Computed values

AuLa6Te2 (P-62m, No. 189) / r2SCAN+rVV10 / N(EF) including spin-orbit coupling: 0.88 per eV per atom